Calculated properties

ZrO2 (space group P42/nmc), (101) surface, 14.7 Å film; r²SCAN+D3(BJ); calculated minimum vertical band gap 4.309 eV [observed: ZrO2 (tetragonal, P42/nmc): smallest direct gap 5.87 eV (film, nanostructure, 5 nm layers in Al2O3 nanolaminate, Al2O3 absorption subtracted, optical transmission and reflection)]
BeCdSn2P4 (space group #82), (1 0 0) slab, film 11.3 angstroms in thickness; DFT (PBE); calculated minimum vertical band gap 0.872 eV
wurtzite lithium chloride; HSE06@PBE; calculated minimum vertical band gap 7.157 eV [observed: LiCl (NaCl structure, Fm-3m): band gap 9.4 eV]
ordered AlAs0.75Sb0.25 (space group #8), (0 1 0) slab, film 10.4 angstroms in thickness; HSE06@PBE; calculated minimum vertical band gap 1.592 eV